Computed values

## Cu2CdSnSe4 [I-42m, No. 121]
DFT-LDA results
magnetic moment per atom: 0.00 μB/atom

## Bi17In6AsO36 [P1, No. 1]
r2SCANh results
magnetic moment per atom: 0.00 μB/atom

## CuAu6Al2 [Fmmm, No. 69]
r2SCAN+rVV10 results
magnetic moment per atom: 0.00 μB/atom

## Pd2ThO4 [I41/a]
r²SCAN results
magnetic moment per atom: 0.00 μB/atom

## greenockite (CdS)
HSE results
magnetic moment per atom: 0.00 μB/atom

## CuInW2O8 [C2/c, No. 15]
r²SCAN results
magnetic moment per atom: 0.00 μB/atom

## Ag2TeBr6 [R-3, No. 148]
r2SCAN+rVV10 results
magnetic moment per atom: 0.00 μB/atom

## CoPd [P4/mmm]
r²SCAN results
magnetic moment per atom: 1.19 μB/atom
expt.: CoPd (phase not stated): saturation moment per atom = 1.16 μB

## Ti3Ni2Zn3 [P4/mmm, No. 123]
r²SCAN results
magnetic moment per atom: 0.00 μB/atom

## Ta3Te4 [P63/m, No. 176]
r²SCAN results
magnetic moment per atom: 0.00 μB/atom

## TiV3O9 [C2/m]
r2SCAN+U results
remark: the magnetic order is undecided
magnetic moment per atom: 0.08 μB/atom

## low-temperature tetragonal La2NiO4
r²SCAN results
magnetic moment per atom: 0.00 μB/atom

## Hf6CO [P-31c, No. 163]
r²SCAN results
magnetic moment per atom: 0.00 μB/atom

## GeSi7 [P-43m, No. 215]
r²SCAN results
magnetic moment per atom: 0.00 μB/atom

## CdBiAs [P3m1, No. 156]
r2SCAN+rVV10 results
magnetic moment per atom: 0.00 μB/atom

## Sc8Se3S4 [C2/m, No. 12]
r²SCAN results
magnetic moment per atom: 0.00 μB/atom